- ZrAu2 (110) surface (space group I4/mmm): DFT-r2SCAN γ_surf 1.21 J/m^2
- Zr4ON (001) surface (space group I41md): DFT-r2SCAN γ_surf 2.12 J/m^2
- CsAlSe2 (110) surface (space group C2/c): DFT-r2SCAN γ_surf 0.32 J/m^2
- LaNiIr (space group Imma), (013) surface, no spin: DFT-r2SCAN γ_surf 1.41 J/m^2